Formula & Space group & System & Method & Remark & Result & observed \\
\hline
ZnNaSO$_{4}$F & No. 15 & substitutional chlorine impurity at the oxygen site (Cl$_{O}$) (site 2 of 2), 1 out of 16 & hybrid DFT (HSE06) & - & theoretical maximum bandgap in the neighbourhood of the Fermi energy 2.143 eV; theoretical ε(lowest unoccupied) − ε(highest occupied) 2.143 eV; total spin magnetic moment of the cell 1 μ_B; largest on-site spin moment 0.180 μ_B & - \\
MnMgRb$_{2}$F$_{6}$ & No. 123 & substitutional zinc impurity at the magnesium site (Zn$_{Mg}$), 1 out of 4 & DD-r2SCANH & not the ground state & theoretical maximum bandgap in the neighbourhood of the Fermi energy 8.213 eV; theoretical ε(lowest unoccupied) − ε(highest occupied) 8.213 eV; total spin magnetic moment of the cell 20 μ_B; largest on-site spin moment 4.496 μ_B & - \\
LuFrO$_{2}$ & No. 194 & - & DD-r2SCANH & - & theoretical maximum bandgap in the neighbourhood of the Fermi energy 4.689 eV; theoretical ε(lowest unoccupied) − ε(highest occupied) 4.689 eV & - \\
Zn$_{3}$CdSe$_{3}$Te & No. 160 & neutral antisite zinc on the tellurium sublattice (Zn$_{Te}$), 32-site supercell & LC-ωPBE & doubtful & theoretical maximum bandgap in the neighbourhood of the Fermi energy 5.170 eV & - \\
cubic calcium metasilicate perovskite & No. 221 & substitutional rhodium impurity at the silicon site (Rh$_{Si}$), 1 out of 8 & hybrid DFT (HSE06) & - & theoretical maximum bandgap in the neighbourhood of the Fermi energy 2.445 eV; theoretical ε(lowest unoccupied) − ε(highest occupied) 1.253 eV; total spin magnetic moment of the cell 1 μ_B; largest on-site spin moment 0.615 μ_B & - \\
C40 chromium disilicide & No. 180 & - & HISS & - & theoretical maximum bandgap in the neighbourhood of the Fermi energy 1.835 eV; theoretical ε(lowest unoccupied) − ε(highest occupied) 1.835 eV & band gap = 0.35 eV (C40, thermal gap, resistivity and Hall effect) \\
PtTiS$_{3}$Se & No. 8 & neutral antisite titanium on the platinum sublattice (Ti$_{Pt}$), 36-site supercell & r2SCAN+D3(BJ) & - & theoretical maximum bandgap in the neighbourhood of the Fermi energy 0.614 eV; theoretical ε(lowest unoccupied) − ε(highest occupied) 0.614 eV & - \\
K$_{2}$RbCsOI$_{2}$ & No. 107 & neutral interstitial oxygen (O$_{i}$), 35-site supercell & DD-PBE0 & - & theoretical maximum bandgap in the neighbourhood of the Fermi energy 4.080 eV; theoretical ε(lowest unoccupied) − ε(highest occupied) 4.080 eV & - \\